Computed values

formula & system & functional & remark & ²⁷Al Fermi contact coupling A_iso [MHz] & ²⁷Al dipolar hyperfine coupling b (A∥ = a_iso + 2b) [MHz] \\
\hline
wurtzite aluminium nitride & Li_{Al}-Li_{Al} pair, charge -1, spin 1/2, about C1 symmetry, nucleus: Al with 4 N at 1.86 to 1.95 Å, 1.95 Å from the atom with the most spin & HSE06 hybrid DFT & the ground state is unsure; the isotropic part lacks core polarization & -8.58 & 1.73 \\